Calculated properties

Compound, Symmetry, Case, Functional, Remark, Result, experiment
MoRh9, P-6m2, -, PET-OMat-S (machine-learned potential), -, volume 14 Å3/atom, -
alpha-zinc phosphide, -, -, DFT (LDA), -, calculated minimum direct band gap 0.176 eV, "band gap = 1.5 eV (300 K, direct)"
Ag2Pt3Ru5, "Cmmm, #65", uniaxial strain ε = +3% along [100], DFT-PBE, -, net magnetization 0.1 Bohr magnetons per atom, -
AlGaInN3, "P3m1, #156", -, PET-OMat-S (machine-learned potential), -, volume 13 Å3/atom, -
KNaSbNbO6, "F-43m, #216", "(110) biaxial strain, ε = +3%", GW (G0W0 from PBE), -, calculated minimum direct band gap 3.215 eV, -
Ca3PF3, Pm-3m, -, DFT-PBEsol, -, average electron effective mass 0.63 mₑ, -
KZn4BiO3, P-6m2, -, DFT-PBE, -, ΔEf -0.9 eV/atom, -
titanium monosilicide (TiSi), "Cmmm, #65", -, PET-OMAD-S (machine-learned potential), without LO-TO splitting, highest Γ-point phonon frequency 368 cm-1, -
face-centered cubic nickel, -, -, DFT-PBEsol, -, bulk modulus K 229 GPa, "bulk modulus = 190 GPa (polycrystal, 300 K)"
SiGe5N8, Pm, +0.8% biaxial strain in the (001) plane, rSCAN, -, calculated energy gap 3.0 eV, -
TiSc2SiO7, "Cm, #8", "(001) biaxial strain, ε = -1.2%", PET-MAD-S 1.6 (machine-learned potential), -, volume 12 Å3/atom, -
MoHfO5, "Pm, #6", "(001) biaxial strain, ε = +0.75%", PET-OMat-S+D3(BJ) (machine-learned potential), -, volume 14 Å3/atom, -
InGaAlAs3, Imm2, -, DFT-PBE, -, volume 26 Å3/atom, -
NaKO, "F-43m, #216", under 20 GPa, DFT-PBEsol, -, volume 14 Å3/atom, -
Fe3CoNi2, C2/m, -1% uniaxial strain along [001], DFT-PBEsol, -, N(E) within ~0.2 eV of EF 0.885 states/eV per atom; spin polarization near the Fermi level -60.41 %; highest spin magnetic moment among all atomic sites 2.670 Bohr magnetons, -
MgZnSSe, Pmm2, -, GLLB-SC, -, average electron effective mass 0.22 mₑ, -
PtAu2NiSi4, Pm, -, MACE-MPA-0 (machine-learned potential), -, "Hill shear modulus 25.37 GPa; VRH Young's modulus 69.81 GPa; Poisson's ratio νH in the Hill approximation 0.376; longitudinal wave speed cL in a polycrystal 3.659 km s⁻¹; speed of sound (shear waves, polycrystal) 1.632 km s⁻¹; θD from elastic constants 215.1 K", -
CuAg3Co2, "P2/m, #10", under 3 GPa, DFT-PBE, -, net magnetization 0.6 Bohr magnetons per atom, -
Al8Cu2PtRh, "C222, #21", -, DFT-PBEsol, doubtful: it includes the strain energy of another functional's geometry, ΔEf -0.4 eV/atom, -
Sr2ZrRuO6, P4/mmm, "-1.5% uniaxial strain along [001], other dimensions held", DFT-PBEsol, -, spin polarization near the Fermi level -1.52 %; uniaxial stress (tension positive) -5.323 GPa, -
zinc-blende Si0.5Ge0.5, "F-43m, #216", "(110) biaxial strain, ε = -0.8%", PET-MAD-S 1.6 (machine-learned potential), -, E(ε) − E(0) 1.505 meV atom⁻¹; mean in-plane stress (negative in compression) -1.385 GPa, -
CrV3O8, "C2/m, #12", "(100) biaxial strain, ε = +3%", DFT-PBE, -, longest O bond length in the first coordination shell 1.981 Å; out-of-plane strain ε⊥ for the (100) orientation -3.561 %, -
NbWS3Te, "P3m1, #156", "(0001) biaxial strain, ε = +0.8%", PBE+D3(BJ), -, calculated energy gap 0.0 eV, -
NdCsTe2, "R-3m, #166", -, DFT-PBEsol, -, ΔEf -1.3 eV/atom, -